Relaxed structures from a DFT study of N at the Σ17 (410)[001] symmetric tilt grain boundary in fcc Cu

They can include metastable forms and reference structures, such as a clean host or a free molecule. Learned potentials proposed many of the starting structures, and made any amorphous part.

A bicrystal and its third vector (Cu162N), relaxed in r2SCAN:
163
Lattice="5.3635 -7.3714 -0.0101 5.3635 7.3714 0.01 -0.0001 0.0326 24.0524" pbc="T T T"
Cu 7.164 -4.224 -0.006
Cu 5.371 -5.802 1.142
Cu 3.59 1.57 1.152
Cu 7.163 1.572 1.153
Cu 1.799 -0.213 1.524
Cu 5.376 -0.217 1.521
Cu 8.948 -0.217 1.521
Cu 3.587 -2.052 1.842
Cu 7.162 -2.053 1.842
Cu 5.374 5.319 1.852
Cu 5.371 -3.668 2.185
Cu 3.589 3.703 2.195
Cu 7.162 3.705 2.2
Cu 1.798 2.001 2.735
Cu 5.374 1.997 2.74
Cu 8.949 1.997 2.74
Cu 5.37 -7.185 3.199
Cu 3.588 0.186 3.209
Cu 7.161 0.181 3.212
Cu 1.797 -1.556 3.611
Cu 5.373 -1.56 3.609
Cu 8.947 -1.561 3.609
Cu 3.583 -3.259 4.019
Cu 7.159 -3.26 4.017
Cu 5.373 4.112 4.029
Cu 5.371 -4.975 4.435
Cu 3.585 2.396 4.445
Cu 7.159 2.392 4.448
Cu 5.376 0.64 4.905
Cu 8.941 0.64 4.905
Cu 1.795 0.651 4.9
Cu 3.585 -1.104 5.348
Cu 7.158 -1.11 5.357
Cu 5.367 6.267 5.358
Cu 5.369 -2.834 5.777
Cu 3.581 4.537 5.787
Cu 7.157 4.539 5.789
Cu 3.576 -4.555 6.184
Cu 7.157 -4.55 6.185
Cu 5.374 2.816 6.194
Cu 5.362 -6.28 6.611
Cu 3.587 1.091 6.621
Cu 7.156 1.08 6.638
Cu 5.368 -0.662 7.078
Cu 8.942 -0.662 7.077
Cu 1.792 -0.642 7.055
Cu 3.578 -2.405 7.518
Cu 7.154 -2.406 7.534
Cu 5.367 4.966 7.528
Cu 5.347 -4.124 7.938
Cu 3.598 3.247 7.948
Cu 7.154 3.248 7.962
Cu 1.79 1.544 8.356
Cu 5.374 1.535 8.371
Cu 8.933 1.535 8.371
Cu 3.579 -0.193 8.774
Cu 7.153 -0.227 8.802
Cu 5.363 7.179 8.784
Cu 1.789 -1.971 9.187
Cu 5.335 -2.01 9.256
Cu 8.969 -2.009 9.254
Cu 7.152 -3.727 9.681
Cu 3.535 -3.705 9.787
Cu 5.406 3.665 9.796
Cu 5.335 -5.333 10.112
Cu 3.605 2.037 10.12
Cu 7.152 2.007 10.125
Cu 5.359 0.189 10.488
Cu 8.943 0.189 10.486
Cu 1.787 0.257 10.471
Cu 3.487 -1.563 10.854
Cu 7.15 -1.585 10.865
Cu 5.452 5.807 10.863
Cu 3.707 4.194 11.75
Cu 5.228 -3.173 11.752
Cu 5.358 -6.777 12.011
Cu 3.579 0.596 12.021
Cu 7.152 0.601 12.024
Cu 1.786 2.364 12.003
Cu 5.397 2.383 12.017
Cu 8.904 2.383 12.017
N 7.151 -3.053 12.247
Cu 7.149 4.255 12.193
Cu 3.61 -1.53 13.183
Cu 5.326 5.839 13.192
Cu 7.153 -1.434 13.28
Cu 1.787 0.248 13.563
Cu 5.361 0.288 13.593
Cu 8.942 0.288 13.594
Cu 5.353 -5.309 13.902
Cu 3.586 2.062 13.913
Cu 7.152 2.091 13.899
Cu 3.58 -3.664 14.236
Cu 7.152 -3.648 14.247
Cu 5.36 3.706 14.247
Cu 1.788 -1.956 14.763
Cu 5.347 -1.912 14.849
Cu 8.957 -1.913 14.851
Cu 3.569 -0.142 15.255
Cu 7.153 -0.1 15.289
Cu 5.372 7.229 15.265
Cu 1.789 1.612 15.664
Cu 5.357 1.617 15.69
Cu 8.951 1.617 15.69
Cu 5.368 -4.06 16.071
Cu 3.575 3.311 16.081
Cu 7.154 3.302 16.084
Cu 3.566 -2.351 16.498
Cu 7.153 -2.339 16.498
Cu 5.378 5.02 16.509
Cu 1.791 -0.592 16.95
Cu 5.359 -0.576 16.978
Cu 8.951 -0.576 16.978
Cu 5.376 -6.213 17.416
Cu 3.572 1.159 17.426
Cu 7.156 1.171 17.437
Cu 3.586 -4.485 17.849
Cu 7.156 -4.481 17.838
Cu 5.363 2.886 17.859
Cu 5.367 -2.763 18.244
Cu 3.582 4.608 18.254
Cu 7.157 4.599 18.255
Cu 3.577 -1.04 18.677
Cu 7.157 -1.036 18.675
Cu 5.373 6.332 18.688
Cu 1.794 0.714 19.142
Cu 5.368 0.717 19.152
Cu 8.948 0.717 19.153
Cu 5.375 -4.904 19.591
Cu 3.579 2.467 19.601
Cu 7.159 2.466 19.616
Cu 3.585 -3.19 20.009
Cu 7.159 -3.188 20.006
Cu 5.37 4.181 20.019
Cu 1.796 -1.491 20.415
Cu 5.37 -1.489 20.416
Cu 8.949 -1.489 20.416
Cu 5.374 -7.116 20.829
Cu 3.584 0.256 20.839
Cu 7.16 0.254 20.837
Cu 1.798 2.068 21.306
Cu 5.367 2.071 21.316
Cu 8.955 2.071 21.316
Cu 5.377 -3.598 21.841
Cu 3.582 3.773 21.851
Cu 7.161 3.775 21.853
Cu 3.588 -1.985 22.185
Cu 7.162 -1.978 22.18
Cu 5.371 5.387 22.194
Cu 1.798 -0.149 22.503
Cu 5.373 -0.145 22.506
Cu 8.95 -0.145 22.506
Cu 5.38 -5.731 22.888
Cu 3.58 1.64 22.898
Cu 7.161 1.64 22.894
Cu 3.593 -4.187 24.04
Cu 1.8 -2.343 24.042
Cu 5.377 -2.342 24.039
Cu 8.949 -2.342 24.039
Cu 3.585 -0.535 24.04
Cu 7.162 -0.534 24.038
Cu 5.376 6.836 24.05
Cu 5.372 3.184 24.052
